Simulation summary

ordered Mg1.25Cd0.75HfO4 (space group Pm); HSE; calculated minimum direct band gap 4.11 eV
Cs3P7 (space group P4_1); HSE; calculated minimum direct band gap 3.14 eV; calculated E_g (with SOC) 3.10 eV
K4Pd3S2 (space group P-3m1); HSE; calculated minimum direct band gap 0.34 eV
Ca2As (space group I4/mmm); HSE; calculated minimum direct band gap 0.43 eV; calculated E_g (with SOC) 0.41 eV